Computed values

Within HSE06 on r2SCAN geometries, the recoil ejection of Si from the surface of bare Si(100), with buckled dimers (p(2×2)) (kick 25° from the outward normal at a random open azimuth to the Si atom, which has 3 Si-Si bonds to the surface and is outermost, 1.18 nm² cell at 0 K) (remark: the same calculation in r2SCAN missed its lab check on differences between elements' cohesive energies) is found to have an energy required to fully detach neutral Si without re-optimisation of any atomic positions of 6.47 eV.